Q: What does DFT (r2SCAN) give for hydrogen interstitial (H_i) in amorphous Ga-Zn oxide with Ga:Zn = 5:1 (charge +1, as a hydroxyl whose O is bonded to Ga at 1.83 Å, Zn at 1.96 Å, with the next O 1.62 Å from H) (remark: a learned potential made the glass; this method's wavenumbers just missed their lab check)?
A: The harmonic ν(O-H) is 3024 cm^-1, the O–H bond distance is 0.998 angstrom and the Bader charge of the hydrogen atom is 0.65 e.

Q: What does r2SCAN-D4//PBE0-D3(BJ) give for the gas-phase reaction RuF2 → RuF + F (remark: not checked against measurements; spin-orbit coupling is treated only roughly)?
A: The DH_298 (bond dissociation enthalpy) is 540.1 kJ mol⁻¹.

Task: estimate the optB88-vdW//rev-vdW-DF2 result for BH2OC(CF3)(CHC(CF3)(O)) adsorbed on Cu(111) (remark: the same calculation in rev-vdW-DF2 missed its lab check; some starts fell apart, so it may be short-lived).
Answer: binding energy to the surface (negative if bound) -0.27 eV and formation energy relative to BH3(g), H2O(g), CH4(g), HF(g) and H2(g) 7.70 eV

Task: estimate the DD-RSH-CAM result for interstitial Co in zinc-blende GaP (F-43m) (remark: a lower state may be missing; this method missed its lab check on levels).
Answer: zero-phonon line for electron capture in charge state +2 1.81 eV, reorganization energy for electron capture by the q = +2 defect 0.31 eV, vertical emission energy for radiative electron capture by the +2 state 1.50 eV and spectral width of the emission at T = 300 K (e⁻ capture, initial q = +2) 0.30 eV

Q: What does optB88-vdW//rev-vdW-DF2 give for the elementary step cyclo[C(CHCH2)CHCHCHCHCH]* → cyclo[C(CHCH)CHCHCHCHCH]* + H* on the Mo(321) surface (remark: the same calculation in rev-vdW-DF2 missed its lab check)?
A: The reaction barrier measured from the adsorbed reactant is 0.97 eV and the transition-state energy referenced to the vapor-phase reactant is -2.66 eV.

Q: What does r2SCAN + T-matrix and Boltzmann transport give for Mn on the Si site (Mn(Si)) in 4H-SiC (4H polytype, quasi-cubic (k) Si site, charge +1, 2 unpaired electrons, no free-carrier scattering, 1e20 defects/cm³) (remark: this method missed its lab check on dopants that give free carriers; the defect's scattering is probably a little low; leaves out scattering by the defect's spin or reorientation)?
A: The average rate of phonon scattering by defects at 2 THz is 0.16 ns⁻¹, the average rate of phonon scattering by defects at 3 THz is 0.93 ns⁻¹, the average rate of phonon scattering by defects at 4 THz is 4.0 ns⁻¹, the average rate of phonon scattering by defects at 6 THz is 120 ns⁻¹, the average rate of phonon scattering by defects at 8 THz is 120 ns⁻¹ and the average rate of phonon scattering by defects at 12 THz is 72 ns⁻¹.

Q: What does r2SCAN with HSE06 band edges give for Fe on the Si site (Fe(Si)) in beta-Si3N4 (No. 176) (remark: this method missed its lab check on levels)?
A: The ZPL position for hole capture by a center of charge -2 is 4.05 eV, the relaxation energy for hole capture in charge state -2 is 0.56 eV, the ⟨ħω⟩ (h⁺ capture, initial q = -2) is 113 meV, the lower bound to the Huang-Rhys S factor for hole capture at a centre in charge state -2 is 5.0, the classical activation barrier to radiationless hole capture at a centre of charge -2 is 5.39 eV and the emission linewidth at 300 K for hole capture by the -2 charge state is 0.60 eV.

Task: estimate the a mean-field microkinetic model on optB88-vdW//rev-vdW-DF2 (worse than guessing on published processes) result for thermal ALD of Ir on Ir(211) from Ir(CH2CHCHCH2)Cp, then N2H4 (doses: 10 Pa for 2 s then 100 Pa for 10 s, with 5 s purges) (remark: this model missed its lab check; every site acts as a step edge in the model; the precursor already loosens a ligand as it lands; the model has no sink for the precursor's carbon, so any that stays limits growth; near this end, a gap in growth may be false, as a full layer can jam in the model).
Answer: bottom of the ALD process temperature window, scan of 50–400 °C 325 °C

Task: estimate the harmonic transition-state theory on r2SCAN+rVV10//rev-vdW-DF2 result for the decomposition of surface-bound Si2H6 to surface-bound SiH3SiH2 and H on Rh(111) with 4.0 coadsorbed Cl atoms per nm² (1.01 nm² cell) (remark: the same calculation in rev-vdW-DF2 missed its lab check on clean surfaces' barriers; it may split as it lands; the saddle is mainly another motion than the bond's breaking; the slab's lower magnetic state isn't used).
Answer: log10 of the forward rate constant in s⁻¹ at 200 °C 11.7, log10 of the forward rate constant in s⁻¹ at 300 °C 11.7 and log10 of the forward rate constant in s⁻¹ at 400 °C 11.7

Q: What does r2SCAN-D4/SMD//B3LYP-D4 with no outer waters give for the aqueous equilibrium [AuCl(H2O)] + Cl⁻ ⇌ [AuCl2]⁻ + H2O (remark: the same calculation in ωB97M-V/SMD missed its lab check; the method's mean absolute error on like measurements is 8.8 log units)?
A: The log10 K_assoc at T = 25 °C is 15.2.

Q: What does RPBE//r2SCAN+rVV10 give for the reaction GeH4(g) → GeH3* + H* (dissociative adsorption; GeH3 goes to the Ge atom and H to the Si atom) at the two atoms of one dimer (bare Ge and bare Si) on adsorbate-free Ge(001)-(2×1) (2.56 nm² cell) (remark: not checked against measurements)?
A: The adsorption energy of the reactant before it reacts (negative values mean binding) is 0.17 eV and the product energy referenced to the separated reactants is -1.29 eV.

Q: What does binary-encounter-Bethe (BEB) theory on Hartree-Fock orbitals with an ωB97M-V threshold give for gaseous ZnMeF (name: fluoro(methyl)zinc) (remark: not checked against measurements)?
A: The total ionization cross section at an incident electron energy of 100 eV is 6.35 Å², the total ionization cross section at an incident electron energy of 200 eV is 5.65 Å², the total ionization cross section at an incident electron energy of 500 eV is 3.77 Å² and the total ionization cross section at an incident electron energy of 1000 eV is 2.45 Å².

Q: What does ωB97X-D3(BJ) give for gaseous AsF2⁺ (singlet, cation of: arsenic difluoride)?
A: The vibrational zero-point energy is 0.124 eV.

Q: What does DFT (r2SCAN) give for F on O's site next to F on O's site in HfO2 (Pca21) (in its lowest form at each charge) (remark: not checked against measurements)?
A: The relaxation volume in charge state 0 is 2.1 Å^3, the slope of the defect formation energy versus biaxial strain in the (001) plane (tensile positive) for charge state 0 is 14 meV/% and the slope of defect formation energy vs. axial tensile strain, uniaxial stress in the [100] direction, q = 0 is 3 meV/%.

Task: estimate the PBEsol ΔSCF on r2SCAN+rVV10 geometries result for a Mg atom (in C5H5Mg; bonded to 3 C, and to 3 O of the surface) of reacted MgCp2 (split into C5H5Mg (on O and Zn) and C5H5 (on In)) on clean amorphous InGaZnO4 surface (coverage 0.86 per nm²) (remark: not checked against measurements; one small patch, and a learned potential made the glass; other products may be lower).
Answer: core-level Mg 2p3/2 binding-energy shift (relative to Mg bonded to 10 C in gaseous MgCp2) -0.69 eV

Q: What does DFT (r2SCAN) give for an O atom (neighbours Ga at 1.85 Å (which has 4 O), Ga at 1.92 Å (4 O), Ga at 1.96 Å (5 O); 2.21 Å from the defect) at an O vacancy (charge +2; the missing O was bonded to 3 Ga; nearest metals Ga at 2.0 Å, Ga at 2.2 Å, Ga at 2.4 Å, Zn at 3.1 Å and Ga at 3.1 Å) in gallium zinc oxide (amorphous, 2 Ga per 1 Zn) (remark: such values missed their lab check; a learned potential made the glass)?
A: The nuclear quadrupole coupling constant C_Q of ¹⁷O is 5.91 MHz and the electric-field-gradient (EFG) asymmetry η is 0.16.

Q: What does transition-state theory on PBE0-D3(BJ) on r2SCAN+rVV10 geometries give for one Ar atom in hydrogenated amorphous silicon carbide (a-SiC:H, 42 at.% H, Si40C44H60 cell) (remark: not checked against measurements; the glass is a bond-switching model; uncertain by an order of magnitude or more; a real film may be far more permeable; in some cells the top is approximate, as no saddle converged)?
A: The log10 of the permeation coefficient in mol/(m·s·Pa) (low-pressure limit, 25 °C, median of 5 cells) is -50.3, the log10 of the permeation coefficient in mol/(m·s·Pa) (low-pressure limit, 200 °C, median of 5 cells) is -36.9 and the log10 of the permeation coefficient in mol/(m·s·Pa) (low-pressure limit, 400 °C, median of 5 cells) is -30.2.

Q: What does hybrid DFT (HSE06) give for a regular Si-Si bond with added NH near the interface of SiO2 on Si(001) (model 3) (1.6 Å into the Si from interface 1) (remark: one site in one model; a lower structure may be missing; not checked against measurements)?
A: The binding energy with respect to a gas-phase NH radical, positive when bound, with charge q = 0 before and after is 4.68 eV, the binding energy (positive if bound) relative to a free NH radical (Fermi level at the VBM of Si) is 4.68 eV, the binding energy (positive if bound) relative to a free NH radical (Fermi level at mid-gap of Si) is 4.68 eV and the binding energy (positive if bound) relative to a free NH radical (Fermi level at the CBM of Si) is 4.68 eV.

Task: estimate the ωB97M-V//ωB97X-D3(BJ) result for the gas-phase dissociation AuBr⁻ → Au + Br⁻ (remark: not checked against measurements).
Answer: energy of dissociation at 0 K 1.34 eV

Q: What does LAK on r2SCAN geometries give for an O atom (bonded to 3 Ga; 1.57 Å from the defect) at interstitial H (charge +1; as a hydroxyl; nearest metals Ga at 2.4 Å, Ga at 2.5 Å, Ga at 2.6 Å, Ga at 2.6 Å and Ga at 2.7 Å) in amorphous Ga2O3 (a-Ga2O3) (remark: such values missed their lab check; a learned potential made the glass)?
A: The nuclear quadrupole coupling constant C_Q of ¹⁷O is 4.34 MHz.

Task: estimate the RPBE//rev-vdW-DF2 result for atomic Al adsorbed on Al/Ru-terminated RuAl(110) (1.01 nm² cell) (remark: not checked against measurements).
Answer: adsorbate formation energy averaged over the layer, 1.0 nm⁻², taking Al(s) as the zero of energy for Al -0.63 eV, adsorbate formation energy averaged over the layer, 3.9 nm⁻², taking Al(s) as the zero of energy for Al -0.70 eV, adsorbate formation energy averaged over the layer, 5.9 nm⁻², taking Al(s) as the zero of energy for Al -0.73 eV, adsorbate formation energy averaged over the layer, 7.9 nm⁻², taking Al(s) as the zero of energy for Al -0.77 eV, adsorbate formation energy averaged over the layer, 8.9 nm⁻², taking Al(s) as the zero of energy for Al -0.72 eV and adsorbate formation energy averaged over the layer, 9.9 nm⁻², taking Al(s) as the zero of energy for Al -0.69 eV

Q: What does DFT (r2SCAN) give for interstitial C at the asymmetric 64° grain boundary (8 -9 1 12)/(3 2 -5 -18) in hcp Ru (site ranked 66 of 106 from the most stable by a learned potential, 0.8 solute atoms per nm²) (remark: not checked against measurements)?
A: The energy of segregation from the most favorable bulk Ru site (negative for exothermic segregation) is -0.63 eV.

Q: What does PBE0-D3(BJ)//ωB97X-D3(BJ) give for cleavage of the SnI3–I bond in gas-phase SnI4 (remark: not checked against measurements)?
A: The D_0 is 2.26 eV.

Q: What does r2SCAN+rVV10 give for a free-standing (101) film of 6 cation layers cut from tetragonal (P42/nmc) ZrO2 (indexed on a 3.6 × 3.6 × 5.2 Å cell, bare, doped with 1 Si for Zr per 45 Å² cell, dopants in the second cation layer) (remark: not checked against measurements)?
A: The solution energy with α-cristobalite consumed and monoclinic ZrO2 released is 0.734 eV per Si and the doping-induced shift of the dopant-side vacuum level relative to the far-side vacuum level is 0.12 eV.